Within HSE06 on r2SCAN geometries, an O atom (bonded to 3 Ga; 3.62 Å from the defect) at interstitial H (charge -1; as a hydroxyl; nearest metals Ga at 2.4 Å, Ga at 2.4 Å, Ga at 2.9 Å, Ga at 3.3 Å and Ga at 3.4 Å) in amorphous-phase Ga2O3 (remark: such values missed their lab check; a learned potential made the glass; metals trap two of the electrons; includes a lasting rearrangement of the glass) is found to have a ¹⁷O QCC (C_Q) of 5.78 MHz.
An O atom (bonded to 2 In and 1 Ga at 1.86 to 2.22 Å) in a-InGaZnO (In:Ga:Zn = 2:1:3) (melt-quench model no. 4, without defects) was studied in r2SCAN (remark: such values missed their lab check; a learned potential made the glass), where its ¹⁷O QCC (C_Q) equals 3.83 MHz and its quadrupolar asymmetry parameter η_Q equals 0.53.
Within r2SCAN, an O atom (bonded to 3 In and 1 Ga; to 2 In and 1 Ga without the defect; 2.67 Å from the defect) at interstitial H (charge +1; as a hydroxyl; nearest metals Ga at 2.4 Å, Zn at 2.4 Å, Zn at 2.7 Å, In at 3.0 Å and In at 3.2 Å) in a-InGaZnO (In:Ga:Zn = 3:1:1) (remark: such values missed their lab check; a learned potential made the glass) is found to have a ¹⁷O QCC (C_Q) of -2.77 MHz and a quadrupolar asymmetry parameter η_Q of 0.54.
Within HSE06 on r2SCAN geometries, an O atom (bonded to 1 Ga and 2 Zn at 1.78 to 1.92 Å) in amorphous ternary oxide containing gallium and zinc in a mole ratio of 1 to 1 (melt-quench model no. 4, without defects) (remark: such values missed their lab check; a learned potential made the glass; the sign means little, as η is near 1) is found to have a ¹⁷O QCC (C_Q) of 3.99 MHz.
Within LAK on r2SCAN geometries, an O atom (bonded to 3 Ga; 3.69 Å from the defect) at interstitial H (charge -1; as H on metal; nearest metals Zn at 1.6 Å, Ga at 1.8 Å, Ga at 2.7 Å, Ga at 2.8 Å and Ga at 2.8 Å) in amorphous Ga-Zn oxide (Ga:Zn = 5:1) (remark: such values missed their lab check; a learned potential made the glass; usually not the lowest form at this charge) is found to have a ¹⁷O QCC (C_Q) of 5.45 MHz.
An O atom (bonded to 1 In and 3 Zn; 3.25 Å from the defect) at interstitial H (charge -1; as H on metal; nearest metals Zn at 1.6 Å, Zn at 1.7 Å, In at 2.8 Å, Zn at 2.8 Å and Zn at 3.3 Å) in amorphous ternary oxide containing indium and zinc in a mole ratio of 1 to 2 was studied in LAK on r2SCAN geometries (remark: such values missed their lab check; a learned potential made the glass; usually not the lowest form at this charge), where its ¹⁷O QCC (C_Q) equals -1.24 MHz.
An O atom (bonded to 2 In, 1 Ga and 1 Zn; 3.79 Å from the defect) at interstitial H (charge -1; as a hydroxyl; nearest metals In at 2.7 Å, In at 2.9 Å, Ga at 3.1 Å, Ga at 3.2 Å and In at 3.2 Å) in amorphous In-Ga-Zn oxide (In:Ga:Zn = 1:2:1) was studied in HSE06 on r2SCAN geometries (remark: such values missed their lab check; a learned potential made the glass; metals trap two of the electrons, and in HSE06 such forms are almost never as stable as charge +1; includes a lasting rearrangement of the glass), where its ¹⁷O QCC (C_Q) equals -0.67 MHz.
Within r2SCAN, an O atom (bonded to 1 Ga and 2 Zn; 2.67 Å from the defect) at an O vacancy (charge +2; the missing O was bonded to 1 Ga and 2 Zn; nearest metals Zn at 2.3 Å, Zn at 2.6 Å, Ga at 2.9 Å, Zn at 3.1 Å and Zn at 3.1 Å) in amorphous ternary oxide containing gallium and zinc in a mole ratio of 1 to 2 (remark: such values missed their lab check; a learned potential made the glass) is found to have a ¹⁷O QCC (C_Q) of -4.49 MHz and a quadrupolar asymmetry parameter η_Q of 0.66.